DFT results

r2SCAN with HSE06 band edges predicts that a missing oxygen atom in magnesium pyrovanadate in P-1 (Wyckoff position 2i (0.32, 0.26, 0.23)) (remark: further charges may be stable) has a N_unpaired (q = +2) of 0.00 and a N_unpaired (q = +1) of 1.
r2SCAN with HSE06 band edges predicts that a missing chromium atom in Cr2GaRbO8 in C2/m has a N_unpaired (q = +2) of 0.00, a N_unpaired (q = +1) of 1, a N_unpaired (q = 0) of 0.00 and a N_unpaired (q = -1) of 1.
r2SCAN with HSE06 band edges gives Ta on Li's site in β-Li3TaO4 in C2/c (site 8f at 0.04 0.1 0.13) (remark: further charges may be stable) a N_unpaired (q = +4) of 0.00, a N_unpaired (q = +2) of 0.00, a N_unpaired (q = +1) of 1, a N_unpaired (q = 0) of 0.00, a N_unpaired (q = -1) of 1 and a N_unpaired (q = -2) of 0.00.
r2SCAN with HSE06 band edges gives antisite oxygen on the tin sublattice in antiperovskite SnCa3O (remark: further charges may be stable) a N_unpaired (q = +1) of 1 and a N_unpaired (q = 0) of 0.00.
r2SCAN with HSE06 band edges gives zinc-site lithium in ZnCdMg2O4 in I-42m (remark: further charges may be stable) a N_unpaired (q = 0) of 1 and a N_unpaired (q = -1) of 0.00.
r2SCAN+rVV10 with HSE06 band edges gives F on Te's site in Rb5LiO2Te in P4/mmm (remark: further charges may be stable) a N_unpaired (q = +1) of 0.00 and a N_unpaired (q = 0) of 1.
r2SCAN+rVV10 with HSE06 band edges predicts that antisite oxygen on the bismuth sublattice in anti-Ruddlesden–Popper Bi2Ca4O has a N_unpaired (q = +1) of 0.00, a N_unpaired (q = 0) of 1 and a N_unpaired (q = -1) of 0.00.
r2SCAN with HSE06 band edges predicts that antisite phosphorus on the sulfur sublattice in CuGePS in R3m has a N_unpaired (q = 0) of 1 and a N_unpaired (q = -1) of 0.00.
r2SCAN with HSE06 band edges predicts that a missing oxygen atom in Nb2Mg3O8 in Cmce (8f (0, 0.24, 0.23)) (remark: further charges may be stable) has a N_unpaired (q = +2) of 0.00, a N_unpaired (q = +1) of 1, a N_unpaired (q = 0) of 0.00 and a N_unpaired (q = -1) of 1.
r2SCAN with HSE06 band edges gives interstitial Al in Bi2Al4O9 in Pbam (remark: further charges may be stable) a N_unpaired (q = +3) of 0.00, a N_unpaired (q = +2) of 1 and a N_unpaired (q = +1) of 0.00.
r2SCAN with HSE06 band edges gives a missing oxygen atom in ZrSi2O6 in C2/c (8f (0.14, 0.5, 0.96)) (remark: further charges may be stable) a N_unpaired (q = +2) of 0.00, a N_unpaired (q = 0) of 0.00 and a N_unpaired (q = -1) of 1.
r2SCAN with HSE06 band edges gives hydrogen at an interstitial site in brannerite-type magnesium metavanadate a N_unpaired (q = +1) of 0.00 and a N_unpaired (q = 0) of 1.
r2SCAN+rVV10 with HSE06 band edges predicts that antisite selenium on the tungsten sublattice in 3R-tungsten diselenide has a N_unpaired (q = +1) of 1, a N_unpaired (q = 0) of 0.00, a N_unpaired (q = -1) of 1 and a N_unpaired (q = -2) of 0.00.
r2SCAN with HSE06 band edges gives interstitial strontium in VSr2N3 in C2/c (remark: further charges may be stable) a N_unpaired (q = +2) of 0.00 and a N_unpaired (q = +1) of 1.
r2SCAN with HSE06 band edges gives silicon-site manganese in BaSi6ON8 in Imm2 (Wyck. 8e, frac. coords [0.2, 0.34, 0.97]) a N_unpaired (q = +1) of 2, a N_unpaired (q = 0) of 3, a N_unpaired (q = -1) of 4, a N_unpaired (q = -2) of 5 and a N_unpaired (q = -3) of 4.
r2SCAN with HSE06 band edges predicts that oxygen-site chlorine in Hf2BaO5 in C2/m (Wyckoff position 4i (0.3, 0, 0.62)) (remark: further charges may be stable) has a N_unpaired (q = +1) of 0.00 and a N_unpaired (q = 0) of 1.
r2SCAN with HSE06 band edges predicts that indium-site manganese in ordered In0.5Al0.5N in Pmc21 has a N_unpaired (q = +2) of 2, a N_unpaired (q = +1) of 3, a N_unpaired (q = 0) of 4 and a N_unpaired (q = -1) of 5.
r2SCAN with HSE06 band edges gives hafnium-site aluminum in ordered Hf0.5Zr0.5O2 in Cmmm a N_unpaired (q = +2) of 1, a N_unpaired (q = +1) of 0.00, a N_unpaired (q = 0) of 1 and a N_unpaired (q = -1) of 0.00.
r2SCAN with HSE06 band edges predicts that interstitial Mg in Mg5CdO6 in C2/m (remark: further charges may be stable) has a N_unpaired (q = +2) of 0.00 and a N_unpaired (q = +1) of 1.
r2SCAN with HSE06 band edges predicts that a missing silicon atom in gamma-yttrium pyrosilicate has a N_unpaired (q = +2) of 0.00, a N_unpaired (q = +1) of 1, a N_unpaired (q = 0) of 0.00, a N_unpaired (q = -2) of 0.00, a N_unpaired (q = -3) of 1 and a N_unpaired (q = -4) of 0.00.
r2SCAN+rVV10 with HSE06 band edges predicts that nitrogen-site carbon in Sr3Ba3Sb2N2 in P63/mmc has a N_unpaired (q = +2) of 1, a N_unpaired (q = 0) of 1 and a N_unpaired (q = -1) of 0.00.
r2SCAN+rVV10 with HSE06 band edges gives cadmium-site lithium in InCdPS in R3m (remark: further charges may be stable) a N_unpaired (q = 0) of 1 and a N_unpaired (q = -1) of 0.00.
r2SCAN with HSE06 band edges gives boron-site beryllium in lithium orthothioborate in Pnma a N_unpaired (q = +1) of 0.00, a N_unpaired (q = 0) of 1 and a N_unpaired (q = -1) of 0.00.
r2SCAN with HSE06 band edges gives a missing oxygen atom in double perovskite TaInSr2O6 (Wyck. 4e, frac. coords [0.33, 0.23, 0.04]) (remark: further charges may be stable) a N_unpaired (q = +2) of 0.00, a N_unpaired (q = +1) of 1 and a N_unpaired (q = 0) of 0.00.
r2SCAN with HSE06 band edges predicts that interstitial lanthanum in Y7LaO12 in C2/c has a N_unpaired (q = +3) of 0.00, a N_unpaired (q = +2) of 1, a N_unpaired (q = +1) of 2, a N_unpaired (q = 0) of 1, a N_unpaired (q = -1) of 2 and a N_unpaired (q = -2) of 3.
r2SCAN+rVV10 with HSE06 band edges gives antimony-site chromium in BiSb3Se6 in P21/m (Wyck. 2e, frac. coords [0.35, 0.25, 0.93]) (remark: further charges may be stable) a N_unpaired (q = 0) of 3.
r2SCAN with HSE06 band edges predicts that a missing titanium atom in TiAl2MgO6 in R3 has a N_unpaired (q = -3) of 1 and a N_unpaired (q = -4) of 0.00.
r2SCAN+rVV10 with HSE06 band edges gives germanium-site aluminum in orthorhombic germanium monoselenide a N_unpaired (q = +1) of 0.00, a N_unpaired (q = 0) of 1 and a N_unpaired (q = -1) of 0.00.
r2SCAN+rVV10 with HSE06 band edges gives a missing niobium atom in Nb3SBr7 in P3m1 (remark: further charges may be stable) a N_unpaired (q = -1) of 0.00 and a N_unpaired (q = -2) of 1.
r2SCAN with HSE06 band edges gives germanium-site aluminum in melilite-type ZnBa2Ge2O7 a N_unpaired (q = +1) of 0.00, a N_unpaired (q = 0) of 1 and a N_unpaired (q = -1) of 0.00.
r2SCAN with HSE06 band edges gives germanium-site indium in ordered Ge0.25Si0.75 in P-4m2 a N_unpaired (q = 0) of 1 and a N_unpaired (q = -1) of 0.00.
r2SCAN with HSE06 band edges predicts that boron-site beryllium in CaGeB2O6 in R-3 (remark: further charges may be stable) has a N_unpaired (q = +2) of 1, a N_unpaired (q = 0) of 1 and a N_unpaired (q = -1) of 0.00.